{"compound": "tetragonal B₂Mo₅Si", "space_group": "I4/mcm", "method": "DFT (r2SCAN)", "imaginary part of the interband dielectric function at 3 eV": 14, "imaginary part of the interband dielectric function at 5 eV": 14}
{"compound": "rhombohedral Au₂BPPd₆", "space_group": "R3̄", "method": "DFT (r2SCAN)", "imaginary part of the interband dielectric function at 0.5 eV": 48, "imaginary part of the interband dielectric function at 0.75 eV": 36, "imaginary part of the interband dielectric function at 1 eV": 32, "imaginary part of the interband dielectric function at 1.25 eV": 31, "imaginary part of the interband dielectric function at 1.5 eV": 26, "imaginary part of the interband dielectric function at 2 eV": 21}
{"compound": "monoclinic GeSb₃Se₂Y₆", "space_group": "C2/m", "method": "r2SCAN+rVV10", "imaginary part of the interband dielectric function at 3 eV": 10, "imaginary part of the interband dielectric function at 5 eV": 9.3}
{"compound": "NiBi3Te", "space_group": "P21/m", "method": "r2SCAN+rVV10", "imaginary part of the interband dielectric function at 0.5 eV": 42, "imaginary part of the interband dielectric function at 0.75 eV": 35, "imaginary part of the interband dielectric function at 1 eV": 32, "imaginary part of the interband dielectric function at 1.25 eV": 30, "imaginary part of the interband dielectric function at 1.5 eV": 28, "imaginary part of the interband dielectric function at 2 eV": 27}
{"compound": "tetragonal Al₂CGe₂Y₂", "space_group": "I4/mmm", "method": "DFT (r2SCAN)", "imaginary part of the interband dielectric function at 0.5 eV": 21, "imaginary part of the interband dielectric function at 0.75 eV": 21, "imaginary part of the interband dielectric function at 1 eV": 24, "imaginary part of the interband dielectric function at 1.25 eV": 23, "imaginary part of the interband dielectric function at 1.5 eV": 23, "imaginary part of the interband dielectric function at 2 eV": 26}
{"compound": "2H-NbTe₂", "space_group": "P6₃/mmc", "method": "r2SCAN+rVV10", "imaginary part of the interband dielectric function at 3 eV": 8.3, "imaginary part of the interband dielectric function at 5 eV": 11}
{"compound": "tetragonal intermetallic CaLa₂Mg₃", "space_group": "P4/mmm", "method": "DFT (r2SCAN)", "imaginary part of the interband dielectric function at 0.5 eV": 79, "imaginary part of the interband dielectric function at 0.75 eV": 46, "imaginary part of the interband dielectric function at 1 eV": 33, "imaginary part of the interband dielectric function at 1.25 eV": 26, "imaginary part of the interband dielectric function at 1.5 eV": 23, "imaginary part of the interband dielectric function at 2 eV": 17}
{"compound": "ZrNbMoIr", "space_group": "F-43m", "method": "DFT (r2SCAN)", "imaginary part of the interband dielectric function at 3 eV": 26, "imaginary part of the interband dielectric function at 5 eV": 15}
{"compound": "orthorhombic titanium ruthenium phosphide (TiRuP)", "space_group": "Pnma", "method": "DFT (r2SCAN)", "imaginary part of the interband dielectric function at 0.5 eV": 33, "imaginary part of the interband dielectric function at 0.75 eV": 15, "imaginary part of the interband dielectric function at 1 eV": 27, "imaginary part of the interband dielectric function at 1.25 eV": 35, "imaginary part of the interband dielectric function at 1.5 eV": 33, "imaginary part of the interband dielectric function at 2 eV": 27}
{"compound": "Sc2ZrRh", "space_group": "P4/mmm", "method": "DFT (r2SCAN)", "imaginary part of the interband dielectric function at 0.5 eV": 113, "imaginary part of the interband dielectric function at 0.75 eV": 42, "imaginary part of the interband dielectric function at 1 eV": 30, "imaginary part of the interband dielectric function at 1.25 eV": 26, "imaginary part of the interband dielectric function at 1.5 eV": 20, "imaginary part of the interband dielectric function at 2 eV": 19}
{"compound": "orthorhombic intermetallic CaMgGa₃", "space_group": "Cmcm", "method": "DFT (r2SCAN)", "imaginary part of the interband dielectric function at 3 eV": 17, "imaginary part of the interband dielectric function at 5 eV": 5.7}
{"compound": "orthorhombic strontium indium germanide (Sr₂InGe)", "space_group": "Amm2", "method": "DFT (r2SCAN)", "imaginary part of the interband dielectric function at 3 eV": 12, "imaginary part of the interband dielectric function at 5 eV": 5.2}